Computed values

Compound, Symmetry, Case, Functional, Remark, Result
Ga₂Ti₄GeC, P3̄m1, -, hybrid DFT (HSE06), -, calculated band gap 0.00 eV
Au₃AgPd₄V₄, C2, (001)-plane biaxial strain: +0.5%, DFT-PBEsol, doubtful, longest distance from V to its first shell of neighbours 2.823 Å; strain normal to the (001) plane -0.486 %
Al₅Ag₄Ni, P3m1, -, PET-OMat-S (machine-learned potential), without LO-TO splitting, highest zone-center phonon frequency 335 cm⁻¹
wurtzite CdSe, P6₃mc, -, rSCAN, doubtful: it includes the strain energy of another functional's geometry, energy relative to the NiAs type structure -144.3 meV/atom
Pd₃Al, Pm3̄m, -, PET-OMat-S (machine-learned potential), -, volume 14.9 Å³ per atom
Al₄In₂N₃P₃, P3m1, in the In₂Al₄N₃As₃ lattice, DFT (r2SCAN), -, density of states within about 0.4 eV of the Fermi level 0.044 states/eV per atom
InPd₂Mn, I4/mmm, -, MACE-MPA-0 (machine-learned potential), doubtful: it relaxed to a cell whose proportions differ from the given one's by over 8%, formation energy -0.42 eV per atom
Li3SbO4, P-43n, -, MACE-MPA-0 (machine-learned potential), without LO-TO splitting, highest zone-center phonon frequency 743 cm⁻¹
Ni₃Pt₂Mn, Pmmm, P = 4 GPa, DFT (r2SCAN), doubtful: two programs disagree under PBEsol, net magnetic moment 1.15 μB per atom
Al₃Mn, P4₂/mnm, (001)-plane biaxial strain: +0.8%, MN15-L, -, net magnetic moment 0.47 μB per atom
TlHg₂CsTe₄, I222, -, DFT-PBEsol, -, bulk modulus 13 GPa
MnGeF₄, C2/c, -, DFT (r2SCAN), -, net magnetic moment 0.83 μB per atom